Computed values

formula & symmetry & case & theory & refractive index at 589 nm, if that lies below the direct gap & birefringence at 589 nm, if that lies below the direct gap \\
\hline
Hf15SiO32 & P1 & gap: HSE06, wavelength: 589, thickness: 500 & r²SCAN with independent particles and HSE06's gap, at 589 nm & 2.08 & 0.065 \\